Simulation summary

The reaction O-H* + O-SiH2(NEt2)* → (O)2SiH2* + HNEt2 (later ligand exchange; following O-H* + SiH2(NEt2)2 → O-SiH2(NEt2)* + HNEt2; the grafted Si is bonded to one O of the surface) on a-SiO₂ with 4.1 OH/nm² (1.45 nm² surface cell) was studied in r²SCAN+rVV10 (remark: one patch of a glass that a learned potential made), where its d(H–N) at the TS (bond formed) equals 1.07 angstrom, its d(Si–O) at the TS (bond formed) equals 2.52 angstrom, its R(O-H) in the transition-state geometry, bond broken equals 1.54 angstrom, its R(Si-N) in the transition-state geometry, bond broken equals 1.84 angstrom and its lower bound on the imaginary frequency of the transition state equals 130 1/cm. The reaction OH* → O* + H* (decomposition of an adsorbed fragment; the group's H moves to a surface N atom that is three or more bonds from its site, and its O atom bonds to a surface Ga atom that is two bonds from its site) at two bonded surface atoms (Ga-OH and N-H) on otherwise uncovered (10-10) surface of GaN (1.32 nm² surface cell) was studied in r²SCAN+rVV10, where its d(H–N) at the TS (bond formed) equals 1.04 angstrom, its d(O–Ga) at the TS (bond formed) equals 2.94 angstrom, its R(O-H) in the transition-state geometry, bond broken equals 2.04 angstrom and its lower bound on the imaginary frequency of the transition state equals 134 1/cm. Within r²SCAN+rVV10, the reaction HfCp(NMe2)3 → C11H22HfN3* + H* (by C-H scission, with the H going to the surface's N; HfCp(NMe2)3 = (cyclopentadienyl)tris(dimethylamido)hafnium) on TiN (100), bare (1.16 nm² supercell) (remark: crowded by its periodic images) is found to have a dTS(H–N) of the bond formed in the reaction of 1.19 angstrom, a C–H separation at the saddle point for the bond that breaks of 1.46 angstrom and a lower bound on the imaginary frequency of the transition state of 752 1/cm. Within r²SCAN+rVV10, the reaction O-H* + Zr(NMe2)4 → O-Zr(NMe2)3* + HNMe2 (first ligand exchange) on monoclinic ZrO₂(-111) with a bridging hydroxyl coverage of 4.5 OH/nm² (1.33 nm² surface cell) is found to have a d(H–N) at the TS (bond formed) of 1.40 angstrom, a d(Zr–O) at the TS (bond formed) of 2.32 angstrom, a R(O-H) in the transition-state geometry, bond broken of 1.15 angstrom, a R(Zr-N) in the transition-state geometry, bond broken of 2.30 angstrom and a lower bound on the imaginary frequency of the transition state of 649 1/cm. The reaction NMe2* + H* → HNMe2 (ligand's removal by adsorbed hydrogen; following HNMe2 → NMe2* + H*) on Mo(110) clean surface (1.12 nm² surface cell) was studied in r²SCAN+rVV10, where its d(H–N) at the TS (bond formed) equals 1.36 angstrom, its length of the shortest of 3 scissile H–Mo bonds in the TS geometry equals 1.87 angstrom, its TS bond length r(H–Mo), longest of 3 bonds broken in the reaction equals 4.45 angstrom, its TS bond length of the shorter of the two N–Mo bonds that are cleaved equals 2.27 angstrom, its TS bond length of the longer of the two N–Mo bonds that are cleaved equals 2.44 angstrom and its lower bound on the imaginary frequency of the transition state equals 1309 1/cm. The reaction O-H* + Ta(NMe2)5 → O-Ta(NMe2)4* + HNMe2 (Ta(NMe2)5 = pentakis(dimethylamido)tantalum) on a-Al₂O₃ (7.2 OH/nm²) (1.11 nm² supercell) was studied in r²SCAN+rVV10 (remark: one patch of a glass that a learned potential made; other bonds change too; the slab has a lower form), where its dTS(H–N) of the bond formed in the reaction equals 1.50 angstrom, its dTS(Ta–O) of the bond formed in the reaction equals 2.15 angstrom, its O–H separation at the saddle point for the bond that breaks equals 1.09 angstrom, its Ta–N separation at the saddle point for the bond that breaks equals 2.25 angstrom, its lower bound on the imaginary frequency of the transition state equals 422 1/cm and its ZPE correction to ETS (reference: separated reactants) equals -0.03 eV. Within r²SCAN+rVV10, the reaction O-H* + Hf(NMe2)4 → O-Hf(NMe2)3* + HNMe2 (first ligand exchange) on amorphous InGaZnO4 with 6.9 OH per nm² (1.16 nm² cell) (remark: one patch of a glass that a learned potential made) is found to have a d(H–N) at the TS (bond formed) of 1.55 angstrom, a d(Hf–O) at the TS (bond formed) of 2.23 angstrom, a R(O-H) in the transition-state geometry, bond broken of 1.06 angstrom, a R(Hf-N) in the transition-state geometry, bond broken of 2.19 angstrom and a lower bound on the imaginary frequency of the transition state of 114 1/cm. Within r²SCAN+rVV10, the reaction N-Hf(NMe2)3* + NH3 → N-Hf(NH2)(NMe2)2* + HNMe2 (co-reactant's ligand exchange; following N-H* + Hf(NMe2)4 → N-Hf(NMe2)3* + HNMe2; the grafted Hf is bonded to one NH and one NH2 of the surface) on β-phase Si₃N₄(0001) with surface group densities of 6.0 nm⁻² (NH₂) and 6.0 nm⁻² (NH) (1.50 nm² surface cell) is found to have a d(H–N) at the TS (bond formed) of 1.32 angstrom, a d(Hf–N) at the TS (bond formed) of 2.30 angstrom, a R(N-H) in the transition-state geometry, bond broken of 1.28 angstrom, a R(Hf-N) in the transition-state geometry, bond broken of 2.27 angstrom and a lower bound on the imaginary frequency of the transition state of 1137 1/cm. Within r²SCAN+rVV10, the reaction O-H* + Hf(NMe2)4 → O-Hf(NMe2)3* + HNMe2 (first ligand exchange) on a-HfO₂ with 6.7 OH/nm² (1.19 nm² surface cell) (remark: one patch of a glass that a learned potential made) is found to have a d(H–N) at the TS (bond formed) of 1.39 angstrom, a d(Hf–O) at the TS (bond formed) of 3.36 angstrom, a R(O-H) in the transition-state geometry, bond broken of 1.15 angstrom, a R(Hf-N) in the transition-state geometry, bond broken of 2.16 angstrom and a lower bound on the imaginary frequency of the transition state of 433 1/cm.